Calculated properties

According to DFT-PBEsol, Ga3Al2N3P2 in R3m, No. 160 has a computed energy gap of 0.0 eV.
According to DFT-r2SCAN, Zr4InB2Se in P-6m2, No. 187 (on the lattice of Zr4InC2Se) has a computed energy gap of 0.0 eV.
At the r²SCAN50 level, Sc2GaAlN4 in P4/mmm, No. 123 shows a computed energy gap of 4.5 eV.
According to PBEsol+DMFT, Mg2NiGa3 in Pmm2, No. 25 has a computed energy gap of 0.0 eV.
At the HSEsol level, Hf4InPtN2 in P-6m2, No. 187 shows a computed energy gap of 0.0 eV.
At the DFT-HSE06 level, NbNi4Ga in C2/m, No. 12 (remark: doubtful: it relaxed to a cell whose proportions differ from the given one's by over 8%) shows a computed energy gap of 0.0 eV.
According to TPSS, TiSiC2 in P3m1, No. 156 has a computed energy gap of 1.1 eV.
At the DFT-HSE06 level, TiPdTe4 in P-3m1, No. 164 (on the lattice of PtPdTe4) shows a computed energy gap of 0.0 eV.
At the DFT-HSE06 level, Na2SnZrSe4 in P2/m, No. 10 shows a computed energy gap of 0.2 eV.
At the DFT-HSE06 level, PdIn in Pm-3m, No. 221 (+1.6% uniaxial strain along [110], other dimensions held) shows a computed energy gap of 0.0 eV. Measurements on unstrained PdIn (B2, Pm-3m) find a band gap of 0 eV (a metal, no gap).
According to sX-LDA, WMo2Cr in F-43m, No. 216 (-1.5% biaxial strain in the (001) plane) has a computed energy gap of 0.0 eV.
According to DFT-PBEsol, WRh in P4/mmm, No. 123 has a computed energy gap of 0.0 eV. In the lab, WRh (phase not stated) shows a band gap of 0 eV (a metal, no gap).
According to DFT-HSE06, HfRh2Al in Fm-3m, No. 225 has a computed energy gap of 0.0 eV.
At the OFR2 level, ZrNbWPd in Immm (+2% uniaxial strain along [010], other dimensions held) shows a computed energy gap of 0.0 eV.
According to DD-r²SCANH, cubic Rb2KGaF6 has a computed energy gap of 11.9 eV.
According to SCAN+rVV10, LaZnAl in Imma has a computed energy gap of 0.0 eV.